an intermediate of the gas-phase ligand exchange PtH(CH3)(cod) + AlH3 → PtH2(cod) + AlH2(CH3), singlet, with both the old and the new bonds; cod: 1,5-cyclooctadiene by ωB97X-D3(BJ) -> Al-C distance (bond that the reaction forms) 2.13 Å, Al-C Mayer bond order (bond that the reaction forms) 0.62
transition state of the gas-phase ligand exchange PtH2(MeCp)(CH3) + AlH3 → PtH3(MeCp) + AlH2(CH3), spin multiplicity 1, reaction step 1/2 by ωB97X-D3(BJ) -> Al-C distance (bond that the reaction forms) 2.40 Å, Al-C Mayer bond order (bond that the reaction forms) 0.30
transition state of the gas-phase ligand exchange Ir(CH2CHCHCH2)Cp + Al(CH3)3 → Ir(CH2CHCHCH2)(CH3) + Al(CH3)2Cp, spin multiplicity 1, reaction step 2/2 by ωB97X-D3(BJ) -> Al-C distance (bond that the reaction forms) 2.16 Å, Al-C Mayer bond order (bond that the reaction forms) 0.95
product complex of the gas-phase ligand exchange AlH(C2H5)2 + AlH3 → AlH2(C2H5) + AlH2(C2H5), spin multiplicity 1 by ωB97X-D3(BJ) -> Al-C distance (bond that the reaction breaks) 3.89 Å, Al-C Mayer bond order (bond that the reaction breaks) 0.00, Al-H distance (bond that the reaction breaks) 3.57 Å, Al-H Mayer bond order (bond that the reaction breaks) 0.00, Al-H distance (bond that the reaction forms) 1.58 Å, Al-H Mayer bond order (bond that the reaction forms) 0.96
an intermediate of the gas-phase ligand exchange Mo(CH2CHCH2)Cp(CO)2 + AlI3 → MoCpI(CO)2 + Al(CH2CHCH2)I2, singlet, with both the old and the new bonds by ωB97X-D3(BJ) -> Al-C distance (bond that the reaction forms) 1.99 Å, Al-C Mayer bond order (bond that the reaction forms) 0.97